Simulation summary

| formula | case | functional | remark | energy relative to the polar Pca21 phase [meV per formula unit] |
|---|---|---|---|---|
| titanium-doped tetragonal-phase HfO2 (P42/nmc), doping level 6.25% of cation sites | stress-free, Hf30Ti2O64 SQS supercell, one configuration | PBEsol | the same calculation in r2SCAN+rVV10 missed its lab check | 57.5 |
| monoclinic HfO2 of space group P21/c doped with La (3.12% of cation sites) and Sc (3.12% of cation sites), compensated by vacancies on 1.56% of O sites | stress-free, Hf30LaScO63 SQS supercell, one configuration | r²SCAN+rVV10 | not checked against measurements | -29.3 |
| charge-compensated Ga-doped tetragonal Hf0.5Zr0.5O2 (P42/nmc) with Ga on 6.25% of cation sites and vacancies on 1.56% of O sites | stress-free, Hf15Zr15Ga2O63 SQS supercell, one configuration | r²SCAN+rVV10 | this method missed its lab check | 12.8 |
| monoclinic (P21/c) HfO2 with Al on 6.25% of the cation sites, compensating vacancies on 1.56% of the O sites and uncompensated vacancies on 1.56% of the O sites | stress-free, one quasi-random Hf30Al2O62 cell | HSE06 on r²SCAN+rVV10 geometries | not checked against measurements | -50.0 |
| tetragonal P42/nmc phase of Hf0.5Zr0.5O2 with Si on 3.12% of the cation sublattice and charge-uncompensated vacancies on 1.56% of the O sublattice | stress-free, Zr16Hf15SiO63 SQS supercell, one configuration | LDA | the same calculation in r2SCAN+rVV10 missed its lab check | 0.7 |
| Gd/Ta co-doped orthorhombic Pbcn HfO2 with 3.12% Gd and 3.12% Ta on the cation sites | stress-free, Hf30GdTaO64 SQS supercell, one configuration | r²SCAN+rVV10 | not checked against measurements | 62.0 |
| tetragonal (P42/nmc) HfO2 with La on 6.25% of the cation sites and Mo on 3.12% of the cation sites | stress-free, one quasi-random Hf29La2MoO64 cell | HSE06 on r²SCAN+rVV10 geometries | the same calculation in r2SCAN+rVV10 missed its lab check; the tetragonal cell is distorted, and is tetragonal only on average | 23.2 |
| monoclinic Hf0.5Zr0.5O2, space group P21/c, doped with yttrium (6.25% of cation sites) and containing 1.56% compensating oxygen vacancies | stress-free, Hf15Zr15Y2O63 SQS supercell, one configuration | r2SCAN | not checked against measurements | -45.9 |
| charge-compensated Ni-doped tetragonal HfO2 (P42/nmc) with Ni on 6.25% of cation sites and vacancies on 3.12% of O sites | stress-free, Hf30Ni2O62 SQS supercell, one configuration | LDA | the same calculation in r2SCAN+rVV10 missed its lab check; the tetragonal cell is distorted, and is tetragonal only on average | 1.7 |
| In,Ta co-doped antipolar orthorhombic Pbca HfO2 with 6.25% In and 6.25% Ta on the cation sites | stress-free, Hf28In2Ta2O64 SQS supercell, one configuration | r2SCAN | not checked against measurements | -13.5 |
| La+Ta co-substituted HfO2 with the tetragonal P42/nmc structure (cation-site fractions: 12.5% La, 12.5% Ta) | stress-free, Hf24La4Ta4O64 SQS supercell, one configuration | PBEsol | the same calculation in r2SCAN+rVV10 missed its lab check; the polar phase is strongly distorted; the tetragonal cell is distorted, and is tetragonal only on average | 0.7 |
| tetragonal ZrO2 (P42/nmc) whose cation sites are 12.5% La and 6.25% Ti and whose O sites are 3.12% vacant for charge compensation | stress-free, Zr26La4Ti2O62 SQS supercell, one configuration | HSE06 on r²SCAN+rVV10 geometries | the same calculation in r2SCAN+rVV10 missed its lab check; the polar phase is strongly distorted; the tetragonal cell is distorted, and is tetragonal only on average | -30.6 |
| antipolar Pbca phase of ZrO2 with Sm substituted on 12.5% of the cation sites and 3.12% of the O sites vacant for charge compensation | stress-free, Zr28Sm4O62 SQS supercell, one configuration | HSE06 on r²SCAN+rVV10 geometries | not checked against measurements; a more distorted form of the stress-free polar phase is lower | -8.1 |
| monoclinic ZrO2, space group P21/c, doped with dysprosium (18.8% of cation sites) and containing 4.69% compensating oxygen vacancies | stress-free, Zr26Dy6O61 SQS supercell, one configuration | HSE06 on r²SCAN+rVV10 geometries | not checked against measurements; the polar phase is strongly distorted; a more distorted form of the stress-free polar phase is lower | -35.7 |
| HfO2 (Pbcn, SG 60) with zirconium at 50% of cation sites | stress-free, Hf16Zr16O64 SQS supercell, one configuration | LDA | not checked against measurements | 144.3 |
| antipolar orthorhombic (Pbca) Hf0.5Zr0.5O2 with La on 12.5% of the cation sites and compensating vacancies on 3.12% of the O sites | stress-free, one quasi-random Hf14Zr14La4O62 cell | HSE06 on r²SCAN+rVV10 geometries | not checked against measurements | 4.1 |